Simulation summary

Task: estimate the r²SCAN result for ThO2 [Fm-3m].
Answer: mh* along the heaviest direction 1.30 mₑ, energy separation to the next band at the valence band maximum 1.27 eV, minimum energy separation to the next conduction band for states near the CBM 1.13 eV, minimum VB1–VB2 splitting over states near the VBM 0.79 eV, splitting between the spin-up and spin-down conduction band minima 0.00 eV and depth of the highest opposite-spin valence state below the valence band maximum 0.00 eV

Q: What does r²SCAN give for iron(III) selenide [Cc]?
A: The mh* along the heaviest direction is 2.533 mₑ and the energy separation to the next band at the valence band maximum is 0.35 eV.

Task: estimate the r²SCAN+rVV10 result for Na₄CuAgSb₂ [Amm2].
Answer: mh* along the heaviest direction 1.21 mₑ, energy separation to the next band at the valence band maximum 0.48 eV, minimum energy separation to the next conduction band for states near the CBM 0.05 eV, minimum VB1–VB2 splitting over states near the VBM 0.18 eV, mean effective mass m* of the heavier charge carrier 0.56 mₑ and electron–hole directional contrast 9.5

Q: What does r²SCAN give for In₂GaAlO₆ [P6̄m2]?
A: The mh* along the heaviest direction is 4.17 mₑ, the energy separation to the next band at the valence band maximum is 0.44 eV, the minimum energy separation to the next conduction band for states near the CBM is 1.81 eV, the minimum VB1–VB2 splitting over states near the VBM is 0.25 eV, the splitting between the spin-up and spin-down conduction band minima is 0.00 eV and the depth of the highest opposite-spin valence state below the valence band maximum is 0.00 eV.